Simulation summary

Formula, Symmetry, Theory, Remark, Highest phonon wavenumber at q = 0 (without LO–TO splitting) [cm-1]
YRh2GaSi, #129, DFT-r2SCAN, without LO-TO splitting, 428